| Compound | Symmetry | Case | Method | Remark | Result |
|---|---|---|---|---|---|
| rhombohedral YGa5AlN7 | No. 160 | - | DFT (PBEsol) | - | mean electron effective mass 0.33 m_e |
| FeNi2Ge | Fm-3m | - | EV93 | - | net magnetic moment 0.8 μB/atom |
| tetragonal Na2TlPS4 | No. 121 | - | DFT (PBEsol) | - | static dielectric constant 23 |
| SnInBiTe4 | - | nanosheet, uniaxial ε = +2% along the shortest lattice translation | DFT (PBEsol) | doubtful | electron affinity 4.9 eV |
| monoclinic NaAgGaAlO4 | No. 5 | - | DFT (r2SCAN) | - | volume 13 Å³/atom |
| In2Ga3Al3Sb8 | P3m1 | - | TASK | - | computed band gap 0.6 eV |
| trigonal TaIrCuAl5 | No. 156 | - | TM | - | volume 15 Å³/atom |
| RbAgSiCl6 | P312 | - | hybrid DFT (HSE06) | - | volume 30 Å³/atom |
| tetragonal Ta6ZnAu | No. 123 | - | DFT (r2SCAN) | - | density 16.07 g/cm³; mean distance to the nearest neighbour 2.821 Å; lattice constant a 3.359 Å; lattice constant c 24.69 Å; mean distance from the Zn site to its 14 nearest neighbours 2.993 Å |
| Be2SSe | I-42d | -3% biaxial strain in the (100) plane | DFT (PBEsol) | - | hole mass (harmonic mean over directions) 0.403 m_e; energy relative to the unstrained cell 15.21 meV/atom; mean in-plane stress, positive in tension -5.253 GPa |
| InSn2Sb3 | Cm | on the lattice of AuSn2Sb3 | DFT (PBEsol) | - | density of states within about 0.4 eV of the Fermi level 0.391 states/eV per atom |
| monoclinic CaTiP2O8 | No. 12 | - | DFT (PBEsol) | doubtful | hole mass (harmonic mean over directions) 3.405 m_e |
| Ti4FeRh | P4/mmm | -0.5% uniaxial strain along [110] | PET-OMat-S (machine-learned potential) | - | volume 15 Å³/atom |
| monoclinic In6Al3GaP10 | No. 6 | under biaxial strain of -1.5% in the (100) plane | DFT (r2SCAN) | - | computed band gap 1.5 eV |
| monoclinic GaAlBAs3 | No. 8 | - | hybrid DFT (HSE06) | - | bulk modulus 89 GPa |
| Ba2LuWO6 | P4/mmm | +2% uniaxial strain along [100], other dimensions held | MACE-MPA-0 (machine-learned potential) | - | energy relative to the unstrained cell 4.028 meV/atom; uniaxial stress, positive in tension 4.067 GPa |